Calculated properties

| formula | case | method | remark | result |
|---|---|---|---|---|
| inward diffusion of N at the Rh(100) surface | 1.7 N atoms/nm², from its most stable site on the surface to that up to 2.15 Å deep | r²SCAN+rVV10 on rescaled rev-vdW-DF2 geometries | - | overall activation energy (no ZPE) 1.70 eV |
| loss of one H atom from adsorbed CH₃CH₂CH₂CH₃ to the surface, forming CH₃CH₂CH₂CH₂* and H*, on Si-terminated CoSi₂(111) | - | r²SCAN+rVV10//rev-vdW-DF2 | the same calculation in rev-vdW-DF2 missed its lab check | activation barrier relative to the adsorbed reactant 1.14 eV; ETS relative to the gas-phase reactant 0.77 eV |
| gas-phase reaction Mo(NH2)6 → Mo(NH2)5 + NH2 | - | r²SCAN-D4//PBE0-D3(BJ) | not checked against measurements | reaction enthalpy for bond cleavage at 298 K 167.0 kJ mol⁻¹ |
| free pair of neutral sodium and potassium atoms | different orbitals for different spins, lowest state found | scalar-relativistic CCSD(T) | unlike r2SCAN's | Nα − Nβ at R = 0.7 Å 0.00 |
| amorphous mixed oxide of indium, gallium and zinc in the atomic proportions 4:2:3 | In atom (with a share of the trapped electrons; neighbours O at 2.15, 2.29 and 2.39 Å; nearest metal Zn at 2.67 Å; 1.36 Å from the defect) at an O vacancy (charge 0; the missing O was bonded to 1 In, 1 Ga and 1 Zn; nearest metals In at 1.4 Å, Zn at 1.9 Å, Zn at 2.7 Å, Ga at 3.1 Å and In at 3.4 Å) | LAK on r²SCAN geometries | such values missed their lab check, which had only other elements; a learned potential made the glass | indium-115 quadrupolar coupling C_Q -460 MHz; electric field gradient asymmetry parameter 0.12 |
| reaction C6H6* → CHCHCHCHCHCH* on W(110) | - | RPBE//rev-vdW-DF2 | - | activation barrier relative to the adsorbed reactant 1.00 eV; ETS relative to the gas-phase reactant 0.03 eV |
| reaction Ru(EtCp)2(g) + 14 HCOOH(g) → Ru(s) + 28 CO(g) + 23 H2(g) | - | rev-vdW-DF2 | this method missed its lab check, putting depositions too far uphill | ZPE-uncorrected reaction energy (electronic energies only) 35.38 eV; ΔrG at 200 °C, pi = 1 bar for every gas 5.43 eV; ΔrG at 300 °C, pi = 1 bar for every gas 0.44 eV; ΔrG at 400 °C, pi = 1 bar for every gas -4.58 eV |
| B4-type AlN with 25% of its cation sites occupied by Y, columnar dopant ordering along the c axis | no external stress, supercell composition Al₃₆Y₁₂N₄₈ | hybrid DFT (HSE06) | this method missed its lab check | theoretical band-gap energy (counting any defect levels) 4.3 eV |
| amorphous Si3N4 with 4.3 NH2 and 4.3 NH per nm² | reaction Ta(NtBu)(NMe2)3 → TaC10H27N4* (in which the surface's N-Si bond parts; Ta(NtBu)(NMe2)3 = (tert-butylimido)tris(dimethylamido)tantalum), 1.16 nm² cell, gas at 10 Pa | transition-state theory on r²SCAN+rVV10 | this method missed its lab check on sticking probabilities; crowded by its periodic images; its edge-sharing tetrahedra may be unusually reactive; one patch of a glass that a learned potential made; other bonds change too; the product can fall back, so it assumes a further step that takes 1 s; the slab has a lower form; with estimated vibrations | log10 of the site-normalized net reaction rate in s⁻¹ at 150 °C, with competing channels neglected -5.8; log10 of the site-normalized net reaction rate in s⁻¹ at 250 °C, with competing channels neglected -5.5; log10 of the site-normalized net reaction rate in s⁻¹ at 350 °C, with competing channels neglected -5.4; log10 of the site-normalized net reaction rate in s⁻¹ at 450 °C, with competing channels neglected -6.2 |
| OH-terminated α-cristobalite SiO₂(101) bearing 4.9 single Si–OH groups per square nanometer | O atom (in HMgO; bonded to H and Mg; accepting an H bond from O) of the adsorbed product of the step O-Mg(C5H5)* + H2O → O-Mg(OH)* + CpH (earlier: MgCp2 binds at O-H and loses Cp as CpH), areal coverage of 0.61 per square nanometer | r²SCAN on r²SCAN+rVV10 geometries | the product may have lower forms | ground-state QTAIM charge of O -1.46 e; Q_Bader of O (final state, incl. core-hole charge) -0.81 e; ΔN_Bader of the adsorbate (core-hole state minus ground state, overestimates charge transfer) 0.14 |
| gas-phase reaction MoO2Cl2 + NH3 → MoO2Cl(NH2) + HCl | - | ωB97M(2)//PBE0-D3(BJ) | not checked against measurements; the barrier from the reactants' complex may be much higher | one-step enthalpic barrier at 298 K, measured from the isolated reactants 72.7 kJ mol⁻¹ |
| gas-phase reaction IrCp(CO)(PF3) → IrCp(PF3) + CO | - | a collision-limit estimate on CCSD(T)//PBE0-D3(BJ) | not checked against measurements | log10 k∞ (s⁻¹), upper bound, 200 °C -13.7; log10 k∞ (s⁻¹), upper bound, 300 °C -8.1; log10 k∞ (s⁻¹), upper bound, 400 °C -4.1 |